First-principles data

MgMnAu$_{4}$Al$_{2}$ intermetallic in R-3m was studied in r²SCAN, where its d ln M/d ln V equals 0.38 and its hydrostatic bulk modulus equals 123 GPa.
Within r²SCAN, the platinum chromium oxide PtCrO$_{4}$ in I4$_{1}$md is found to have a d ln M/d ln V of 1.03 and a hydrostatic bulk modulus of 252 GPa.
Dy$_{6}$Co$_{2}$Al intermetallic in Immm was studied in r²SCAN (remark: 4f moments left out), where its d ln M/d ln V equals 7.40 and its hydrostatic bulk modulus equals 54.9 GPa.
Sc$_{6}$MgCo$_{2}$ intermetallic in Immm was studied in r²SCAN, where its d ln M/d ln V equals 24.6 and its hydrostatic bulk modulus equals 66.1 GPa.
Within r²SCAN, the barium bismuth manganese oxide Ba$_{4}$Bi$_{3}$MnO$_{12}$ in Im-3m is found to have a d ln M/d ln V of 0.27 and a hydrostatic bulk modulus of 131 GPa.
Within r²SCAN, the titanium manganese boride TiMnB$_{3}$ in Cmcm is found to have a d ln M/d ln V of 1.57 and a hydrostatic bulk modulus of 238 GPa.
Within r²SCAN, V$_{4}$CSe$_{5}$ in C2/m is found to have a d ln M/d ln V of 1.03.
the hafnium manganese cobalt boride Hf$_{2}$MnCo$_{5}$B$_{2}$ in P4/mbm was studied in r²SCAN, where its d ln M/d ln V equals 1.22 and its hydrostatic bulk modulus equals 214 GPa.
Mn$_{2}$Cu$_{2}$Eu$_{3}$Ba$_{2}$O$_{12}$ in I4/mmm was studied in r²SCAN+U, where its d ln M/d ln V equals 0.08 and its hydrostatic bulk modulus equals 133 GPa.
Ta$_{5}$W$_{4}$Fe intermetallic in P4/mmm was studied in r²SCAN, where its d ln M/d ln V equals 3.19 and its hydrostatic bulk modulus equals 245 GPa.
Within r²SCAN, TaFe4Pd in F-43m is found to have a d ln M/d ln V of 0.84 and a hydrostatic bulk modulus of 194 GPa.
Within r²SCAN, V$_{2}$FeRh$_{3}$ intermetallic in Cmmm is found to have a d ln M/d ln V of 1.83 and a hydrostatic bulk modulus of 218 GPa.
Within r²SCAN, Ce$_{2}$Co$_{15}$Al$_{2}$ intermetallic in R-3m is found to have a d ln M/d ln V of 0.80 and a hydrostatic bulk modulus of 153 GPa.
Sc9Ga3O2 in P-3m1 was studied in r²SCAN, where its d ln M/d ln V equals 0.97 and its hydrostatic bulk modulus equals 93.8 GPa.
the tantalum molybdenum telluride TaMo$_{2}$Te$_{6}$ in C2/m was studied in r²SCAN+rVV10, where its d ln M/d ln V equals 3.13 and its hydrostatic bulk modulus equals 27.5 GPa.
Within r²SCAN+U, Sr7CaMnFe7O24 in R3m is found to have a d ln M/d ln V of 0.32 and a hydrostatic bulk modulus of 165 GPa.
the europium gallium phosphide Eu$_{3}$GaP$_{3}$ in Cmce was studied in r²SCAN+rVV10, where its d ln M/d ln V equals 0.02 and its hydrostatic bulk modulus equals 57.4 GPa.
Ti$_{2}$RhPd intermetallic in P4/mmm was studied in r²SCAN, where its d ln M/d ln V equals 1.54 and its hydrostatic bulk modulus equals 180 GPa.
Within r²SCAN, Ba10Cu5O17 in P-1 is found to have a d ln M/d ln V of -3.55 and a hydrostatic bulk modulus of 83.3 GPa.
MnRh6Al5 in Cmmm was studied in r²SCAN, where its d ln M/d ln V equals 0.25 and its hydrostatic bulk modulus equals 208 GPa.
the niobium chromium boride Nb$_{2}$CrB$_{2}$ in P4/mbm was studied in r²SCAN, where its d ln M/d ln V equals 15.1 and its hydrostatic bulk modulus equals 266 GPa.
Within r²SCAN, Ti$_{3}$In$_{5}$ intermetallic in Pmmm is found to have a d ln M/d ln V of 4.37 and a hydrostatic bulk modulus of 84.8 GPa.
Within r²SCAN+U, Sr2MnCrO6 in P4/mmm is found to have a d ln M/d ln V of 0.63 and a hydrostatic bulk modulus of 187 GPa.
CrCo$_{2}$Zn intermetallic in P4/mmm was studied in r²SCAN, where its d ln M/d ln V equals 2.01 and its hydrostatic bulk modulus equals 142 GPa.